Computed values

Ag (space group Fm-3m)
functional: PBEsol
density of states within about 0.2 eV of the Fermi level: 0.276 states/eV per atom
mean Fermi velocity: 13.85 10⁵ m/s

orthorhombic ZrHfSrBaO6 (space group No. 47)
functional: LDA
remark: doubtful
hole mass (harmonic mean over directions): 1.192 m_e